Computed values

Crystal & Symmetry & Theory & Result \\
\hline
Cs2InScS4 & P-3m1 & PET-MAD-S 1.6 (machine-learned potential) & polycrystalline shear modulus in the Voigt-Reuss-Hill approximation 24.16 GPa; polycrystalline Young's modulus (Hill) 62.14 GPa; c11 80.86 GPa; c12 35.45 GPa; c13 27.10 GPa; c33 94.94 GPa \\
Sr₃In₄O₉ & #155 & SevenNet-l3i5 (machine-learned potential) & polycrystalline shear modulus in the Voigt-Reuss-Hill approximation 38.90 GPa; polycrystalline Young's modulus (Hill) 104.6 GPa; c11 187.1 GPa; c12 93.39 GPa; c13 58.27 GPa; c33 213.9 GPa \\
LaIrSiN & #129 & MACE-MPA-0 (machine-learned potential) & polycrystalline shear modulus in the Voigt-Reuss-Hill approximation 63.58 GPa; polycrystalline Young's modulus (Hill) 164.7 GPa; c11 206.4 GPa; c12 100.0 GPa; c13 92.53 GPa; c33 222.0 GPa \\
FrKCl₂ & #166 & PBEsol & polycrystalline shear modulus in the Voigt-Reuss-Hill approximation 7.60 GPa; polycrystalline Young's modulus (Hill) 19.61 GPa; c11 23.98 GPa; c12 8.91 GPa; c13 12.79 GPa \\
Y3CuZrS7 & P63mc & PBEsol & polycrystalline shear modulus in the Voigt-Reuss-Hill approximation 7.49 GPa; polycrystalline Young's modulus (Hill) 21.66 GPa; ν (Hill average) 0.446; polycrystalline P-wave velocity 4.228 km s⁻¹; S-wave velocity of the polycrystalline material 1.315 km s⁻¹ \\
In₂SnSb & #160 & MACE-MPA-0 (machine-learned potential) & polycrystalline shear modulus in the Voigt-Reuss-Hill approximation 8.13 GPa; polycrystalline Young's modulus (Hill) 22.47 GPa; c11 38.55 GPa; c12 23.40 GPa; c13 30.78 GPa; c33 47.14 GPa \\
Cs₂SnCl₄I₂ & #139 & PET-OMat-S+D3(BJ) (machine-learned potential) & polycrystalline shear modulus in the Voigt-Reuss-Hill approximation 6.66 GPa; polycrystalline Young's modulus (Hill) 16.97 GPa; c11 20.74 GPa; c12 7.28 GPa; c13 8.58 GPa; c33 22.29 GPa \\
Pb₄SSe₂Te & #123 & LDA & polycrystalline shear modulus in the Voigt-Reuss-Hill approximation 31.89 GPa; polycrystalline Young's modulus (Hill) 80.67 GPa; c11 101.4 GPa; c12 61.26 GPa; c13 10.69 GPa; c33 146.5 GPa \\